First-principles data

r2SCAN gives Ba2Zn2ClF7 in P21/m a net magnetization of 0.00 μB/atom.
r2SCAN+rVV10 gives the (0001) surface of KSrCu2Sb2 in P-3m1 a work function Φ of 1.57 eV.
r2SCAN gives Zr5Ge3 in P63/mcm a B0 of 129 GPa.
PBEsol gives Hf2Zr3Ir3 in P63/mcm a cell volume per atom of 18.7 Å3/atom.
rev-vdW-DF2 gives r-BS in R3̄m, no. 166 a net magnetization of 0.00 μB/atom.
r2SCAN gives Ge₃O₃N₂ in Cmc2₁, no. 36 a cell volume per atom of 10.5 Å3/atom.
Boltzmann equation in r2SCAN predicts that Cs₄Hg₃Zn₃Ge₂Se₁₂ in C2/c, no. 15 (temperature: 300) has a Tr(κL)/3 at 300 K from DFT (r2SCAN) and the Boltzmann transport equation of 0.33 W m-1 K-1, a minimum principal component of κph(300 K) from the BTE at the r²SCAN level of 0.25 W m-1 K-1, a max-to-min anisotropy ratio of the phonon thermal conductivity at 300 K from r²SCAN BTE calculations of 1.52, a mean fractional phonon linewidth ⟨Γ/ω⟩ at T = 300 K from r²SCAN of 5.6 % and a relative coherence contribution to the lattice thermal conductivity at 300 K (r2SCAN) of 44 %.
a constant relaxation time in r2SCAN with spin-orbit coupling gives c-Zr3N4 in I-43d (temperature: 300, doping: 20) a S (n-type, 10²⁰ cm⁻³, 300 K, constant τ) of -88 μV/K and a p-type Seebeck coefficient S (CRTA, p = 10²⁰ cm⁻³, T = 300 K) of 160 μV/K.
GW (G0W0 from r2SCAN) gives 1T-HfS₂ in P3̄m1, no. 164 (start: r²SCAN) a theoretical band-gap energy of 1.90 eV. Experiment gives it a band gap of 1.96 eV (n-type).
r2SCAN+D3 predicts that the (21-30) surface of Ba3C in P63/mcm has a surface energy γ of 0.29 J/m^2.
r2SCAN predicts that a (111)-oriented surface of TiAuIn in F4̄3m, no. 216 (remark: may be polar) has a surface energy γ of 1.35 J/m^2.
r2SCAN gives AlSiP in Pmn2₁, no. 31 an ion-clamped dielectric constant (r²SCAN) of 8.92.
r2SCAN, intrinsic part, bands filled at 300 K gives Pd₂Pt in Pnma, no. 62 an unconventional spin Hall conductivity (r²SCAN, spin polarisation along the spin flow) of 688 ħ/e S/cm and a σSH (r2SCAN) of 1642 ħ/e S/cm.
r2SCAN predicts that ReAl₂ in I4/mmm, no. 139 has a ΔEf of -0.29 eV atom⁻¹.
r2SCAN gives a (001)-oriented surface of GaNb₃S₆ in Cm, no. 8 a surface energy γ of 0.13 J/m^2.
r2SCAN gives Sr₂Mg₂Ge₃ in Cmcm, no. 63 a smallest principal plasma frequency of 1.05 eV, an ωp (maximum over directions) of 2.25 eV, an ωp,a of 2.25 eV, an intraband plasma frequency for b-axis polarisation of 1.05 eV, an ωp (E ∥ c) of 1.38 eV and an RMS Fermi velocity vF,rms of 3.35 10⁵ m/s.
r2SCAN+U predicts that NaLiMo2O4 in C2/m has a net magnetization of 0.00 μB/atom.
HSE06 predicts that NaSbSe2 in Fd-3m (carriers: both) has a minimum vertical separation between the two lowest conduction bands near the CBM (HSE06, up to 5 eV) of 0.37 eV, a hole mass mh along the lowest-mass direction with the HSE06 hybrid functional of 1.22 m_e, a largest principal hole effective mass (HSE06) of 1.22 m_e, an assured HSE06 hole DOS effective mass of 7.61 m_e, a hole Fermi surface complexity factor (HSE06) of 15.5 and an assured p-type complexity factor at the HSE06 level of 15.5.
HSE06, with r2SCAN's spin-orbit correction predicts that BiIn₇Sb₂Te₆ in P1, no. 1 has a theoretical photodiode band gap of 0.79 eV.
r2SCAN+rVV10 predicts that Lu₃HfTe₄ in Pm3̄m, no. 221 has a largest atomic magnetic moment of 0.71 Bohr magnetons, a saturation magnetic polarisation Js of 0.00 T, a magnitude of the spin polarization at the Fermi level of 0.00 % and an energy of the lowest non-ferromagnetic order relative to the ferromagnetic state of -49 meV per magnetic atom.
r2SCAN predicts that Mg₅Rh₆Tl in Immm, no. 71 has a shear modulus of 66 GPa and a Young's modulus (Y) of 169 GPa.
G0W0 from r2SCAN predicts that InF2 in Fm-3m has a G0W0/r2SCAN relative band narrowing at EF of 2 %, a G0W0 occupied bandwidth (r2SCAN starting point) of 3.75 eV and a Z(EF) from r2SCAN-based G0W0 of 0.56.
r2SCAN+U predicts that SrCoTi₂O₆ in Pmn2₁, no. 31 has a shear modulus of 98 GPa and a Young's modulus (Y) of 245 GPa.
r2SCAN+rVV10 gives KAcS₂ in I4₁/amd, no. 141 a B0 of 44 GPa.
r2SCAN predicts that Sc2Se3 in Fddd (temperature: 300) has a r2SCAN BTE lattice thermal conductivity along c at 300 K of 3.83 W m-1 K-1.
r2SCAN+rVV10, from the Fermi surface predicts that Ag₂Te₃ in R3̄m, no. 166 has a mean plasma energy ħω_p of 5.80 eV.
r2SCAN gives Al₃Ge in Pmma, no. 51 a spin polarization of the current (negative for minority spin) of 0.00 %, a smallest principal plasma frequency of 4.48 eV, an ωp (maximum over directions) of 7.65 eV, an electron mean free path–resistivity product λρ_0 of 11.1 10⁻¹⁶ Ω m², a product of bulk resistivity and mean free path along the most favourable axis of 8.8 10⁻¹⁶ Ω m² and a resistivity–mean free path product along the least favorable axis of 21.2 10⁻¹⁶ Ω m².
r2SCAN gives AlSi₂C₂N in R3m, no. 160 a shear modulus of 170 GPa and a Young's modulus (Y) of 406 GPa.
r2SCAN+rVV10 predicts that Cu₂Ga₄Te₇ in C2, no. 5 has a theoretical band-gap energy of 0.90 eV. When Cu2Ga4Te7 (sphalerite, F-43m) is measured, the optical gap is 1.04 eV (300 K, absorption).
r2SCAN gives a (110)-oriented surface of ZnBe₂O₃ in Cmc2₁, no. 36 a surface energy γ of 1.40 J/m^2.
r2SCAN+rVV10 predicts that ordered Mg₀.₅Cd₀.₅Sb₂ in F222, no. 22 has a theoretical band-gap energy of 0.85 eV.
r2SCAN, from the optical spectrum predicts that SrMg₅ in P6/mmm, no. 191 has a plasma frequency of the Drude term of 5.07 eV.